1. GeS4Sr2 [No. 11]: SCAN0 computed widest gap near the Fermi level 4.263 eV, computed gap between filled and empty levels 4.263 eV
2. O3TiZn (001) [No. 2], 10.0 Å thick film: LDA surface energy 0.7 J/m²
3. Ag2Co5Ni3 [No. 156]: TASK density of states within about 0.4 eV of the Fermi level 0.781 states/eV per atom, spin polarisation near the Fermi level -68.89 %, largest spin moment on one atom 1.927 μB
4. CIn5P4 [No. 87]: GGA-PBEsol formation energy 0.3 eV per atom
5. In7AlPAs7 [Pmm2], neutral P-on-In antisite (site 4 of 7), 32-atom cell: GGA-PBEsol mean outward shift of the defect site's first shell of neighbours -0.136 Å, largest shift of a host atom 0.155 Å
6. Al4CoCu4NiPt2Ta4 [No. 121]: HSEsol computed band gap 0.0 eV
7. RbAgO2 [C2/c], Se substituting for O, 1 in 16: r²SCAN substitution energy 1.0 eV
8. In2Ga3N3As2 [Cm], (010) surface, 7.2 Å film: HISS (remark: doubtful: it includes the strain energy of another functional's geometry) surface energy 0.6 J/m²
9. AuZn2Zr (110) [No. 216], 11.4 Å thick film: r²SCAN mean distance to the nearest neighbour 2.707 Å, distance between the film's outermost nuclei 10.25 Å, shortest distance between two atoms 2.644 Å
10. MoPt2 [Cmcm], Pb substituting for Mo, 1 in 12: GGA-PBEsol substitution energy 2.4 eV
11. AsCoO6Sr (11-20) [No. 149], 7.3 Å thick film: r²SCAN electron affinity 6.3 eV
12. BiFeO6Pb2 (010) [No. 12], 8.5 Å thick film: r²SCAN (remark: not the ground state) largest spin moment on one atom 3.985 μB